Calculated properties

Compound; Theory; Remark; Result
amorphous Si–Al–Sr–O–N (24.2 at.% Si, 13.8 at.% Al, 3.8 at.% Sr, 29.1 at.% O and 29.1 at.% N); r²SCAN+rVV10; a learned potential made the glass; "harmonic heat capacity (500 K) 0.886 J/(g K); harmonic heat capacity (600 K) 0.942 J/(g K)"
amorphous Si–Ba–O–N (34.2 at.% Si, 1.8 at.% Ba, 51.9 at.% O and 12.2 at.% N); r²SCAN+rVV10; a learned potential made the glass; "harmonic heat capacity (100 K) 0.229 J/(g K); harmonic heat capacity (150 K) 0.366 J/(g K); harmonic heat capacity (200 K) 0.483 J/(g K); harmonic heat capacity (250 K) 0.583 J/(g K); harmonic heat capacity (300 K) 0.667 J/(g K); harmonic heat capacity (400 K) 0.796 J/(g K)"
amorphous Al54Mg24Si17B5 oxide; r²SCAN+rVV10; a learned potential made the glass; "harmonic heat capacity (100 K) 0.248 J/(g K); harmonic heat capacity (150 K) 0.425 J/(g K); harmonic heat capacity (200 K) 0.578 J/(g K); harmonic heat capacity (250 K) 0.703 J/(g K); harmonic heat capacity (300 K) 0.802 J/(g K); harmonic heat capacity (400 K) 0.942 J/(g K)"
amorphous Zn20.2Zr11.5Ga6.6Sn2.9O58.8; r²SCAN+rVV10; a learned potential made the glass; "harmonic heat capacity (100 K) 0.207 J/(g K); harmonic heat capacity (150 K) 0.305 J/(g K); harmonic heat capacity (200 K) 0.379 J/(g K); harmonic heat capacity (250 K) 0.433 J/(g K); harmonic heat capacity (300 K) 0.472 J/(g K); harmonic heat capacity (400 K) 0.521 J/(g K)"
amorphous GeSbS (atomic ratio Ge:Sb:S = 19:49:32); r²SCAN+rVV10; a learned potential made the glass; "harmonic heat capacity (100 K) 0.202 J/(g K); harmonic heat capacity (150 K) 0.241 J/(g K); harmonic heat capacity (200 K) 0.262 J/(g K); harmonic heat capacity (250 K) 0.273 J/(g K); harmonic heat capacity (300 K) 0.280 J/(g K); harmonic heat capacity (400 K) 0.287 J/(g K)"
amorphous GeSbSe (atomic ratio Ge:Sb:Se = 9:16:75); r²SCAN+rVV10; a learned potential made the glass; "harmonic heat capacity (500 K) 0.288 J/(g K); harmonic heat capacity (600 K) 0.289 J/(g K)"
amorphous Fe67B22C6Ta5; r²SCAN; a learned potential made the glass; "harmonic heat capacity (500 K) 0.467 J/(g K); harmonic heat capacity (600 K) 0.477 J/(g K)"
amorphous Si24.4P7.7O67.9; r²SCAN+rVV10; a learned potential made the glass; "harmonic heat capacity (500 K) 0.963 J/(g K); harmonic heat capacity (600 K) 1.03 J/(g K)"
amorphous FeBP (atomic ratio Fe:B:P = 67:17:16); r²SCAN; a learned potential made the glass; "harmonic heat capacity (100 K) 0.241 J/(g K); harmonic heat capacity (150 K) 0.347 J/(g K); harmonic heat capacity (200 K) 0.413 J/(g K); harmonic heat capacity (250 K) 0.454 J/(g K); harmonic heat capacity (300 K) 0.481 J/(g K); harmonic heat capacity (400 K) 0.513 J/(g K)"
amorphous In28.8Hf7.7Ga1.9O61.5; r²SCAN+rVV10; a learned potential made the glass; "harmonic heat capacity (100 K) 0.153 J/(g K); harmonic heat capacity (150 K) 0.222 J/(g K); harmonic heat capacity (200 K) 0.274 J/(g K); harmonic heat capacity (250 K) 0.312 J/(g K); harmonic heat capacity (300 K) 0.339 J/(g K); harmonic heat capacity (400 K) 0.372 J/(g K)"
amorphous Si–Mg–O–N (35.5 at.% Si, 6.8 at.% Mg, 17.9 at.% O and 39.9 at.% N); r²SCAN+rVV10; a learned potential made the glass; "harmonic heat capacity (100 K) 0.197 J/(g K); harmonic heat capacity (150 K) 0.355 J/(g K); harmonic heat capacity (200 K) 0.498 J/(g K); harmonic heat capacity (250 K) 0.621 J/(g K); harmonic heat capacity (300 K) 0.723 J/(g K); harmonic heat capacity (400 K) 0.876 J/(g K)"
amorphous Si29.6Ba5.6O64.8; r²SCAN+rVV10; a learned potential made the glass; "harmonic heat capacity (500 K) 0.754 J/(g K); harmonic heat capacity (600 K) 0.800 J/(g K)"
amorphous SiB:H (53 at.% Si, 34 at.% B and 13 at.% H, density 2.191 g/cm³); r²SCAN+rVV10; a learned potential made the glass; "harmonic heat capacity (100 K) 0.276 J/(g K); harmonic heat capacity (150 K) 0.458 J/(g K); harmonic heat capacity (200 K) 0.615 J/(g K); harmonic heat capacity (250 K) 0.743 J/(g K); harmonic heat capacity (300 K) 0.844 J/(g K); harmonic heat capacity (400 K) 0.985 J/(g K)"
amorphous Ti48Ta25Nb7Te20 oxide; r²SCAN+rVV10; a learned potential made the glass; "harmonic heat capacity (500 K) 0.515 J/(g K); harmonic heat capacity (600 K) 0.534 J/(g K)"
amorphous SbTeS (atomic ratio Sb:Te:S = 5:22:73); r²SCAN+rVV10; a learned potential made the glass; "harmonic heat capacity (100 K) 0.263 J/(g K); harmonic heat capacity (150 K) 0.322 J/(g K); harmonic heat capacity (200 K) 0.358 J/(g K); harmonic heat capacity (250 K) 0.380 J/(g K); harmonic heat capacity (300 K) 0.394 J/(g K); harmonic heat capacity (400 K) 0.410 J/(g K)"
amorphous CoNbTa (atomic ratio Co:Nb:Ta = 66:18:16); r²SCAN; a learned potential made the glass; "harmonic heat capacity (100 K) 0.181 J/(g K); harmonic heat capacity (150 K) 0.232 J/(g K); harmonic heat capacity (200 K) 0.256 J/(g K); harmonic heat capacity (250 K) 0.269 J/(g K); harmonic heat capacity (300 K) 0.276 J/(g K); harmonic heat capacity (400 K) 0.284 J/(g K)"
amorphous GeTeSe (atomic ratio Ge:Te:Se = 15:46:39); r²SCAN+rVV10; a learned potential made the glass; "harmonic heat capacity (100 K) 0.189 J/(g K); harmonic heat capacity (150 K) 0.216 J/(g K); harmonic heat capacity (200 K) 0.228 J/(g K); harmonic heat capacity (250 K) 0.235 J/(g K); harmonic heat capacity (300 K) 0.239 J/(g K); harmonic heat capacity (400 K) 0.243 J/(g K)"
amorphous Si30Te50Se20; r²SCAN+rVV10; a learned potential made the glass; "harmonic heat capacity (500 K) 0.274 J/(g K); harmonic heat capacity (600 K) 0.277 J/(g K)"
amorphous NiMoP (atomic ratio Ni:Mo:P = 75:10:15); r²SCAN; a learned potential made the glass; "harmonic heat capacity (100 K) 0.226 J/(g K); harmonic heat capacity (150 K) 0.306 J/(g K); harmonic heat capacity (200 K) 0.349 J/(g K); harmonic heat capacity (250 K) 0.373 J/(g K); harmonic heat capacity (300 K) 0.388 J/(g K); harmonic heat capacity (400 K) 0.403 J/(g K)"
amorphous Al22.3Sc8.5Si7.7O61.5; r²SCAN+rVV10; a learned potential made the glass; "harmonic heat capacity (500 K) 0.950 J/(g K); harmonic heat capacity (600 K) 1.00 J/(g K)"
amorphous Si18.5B16.7Li1.9O63; r²SCAN+rVV10; "a learned potential made the glass; the cells have voids"; "harmonic heat capacity (100 K) 0.298 J/(g K); harmonic heat capacity (150 K) 0.452 J/(g K); harmonic heat capacity (200 K) 0.587 J/(g K); harmonic heat capacity (250 K) 0.704 J/(g K); harmonic heat capacity (300 K) 0.806 J/(g K); harmonic heat capacity (400 K) 0.967 J/(g K)"
amorphous Si59Al30Zr11 oxynitride with 34% N; r²SCAN+rVV10; a learned potential made the glass; "harmonic heat capacity (100 K) 0.204 J/(g K); harmonic heat capacity (150 K) 0.348 J/(g K); harmonic heat capacity (200 K) 0.474 J/(g K); harmonic heat capacity (250 K) 0.580 J/(g K); harmonic heat capacity (300 K) 0.667 J/(g K); harmonic heat capacity (400 K) 0.795 J/(g K)"
amorphous Si19.9Ti7.4Ca4.6B3.5O64.5; r²SCAN+rVV10; a learned potential made the glass; "harmonic heat capacity (500 K) 0.927 J/(g K); harmonic heat capacity (600 K) 0.981 J/(g K)"
amorphous AlPO4; r²SCAN+rVV10; a learned potential made the glass; "harmonic heat capacity (500 K) 0.967 J/(g K); harmonic heat capacity (600 K) 1.03 J/(g K)"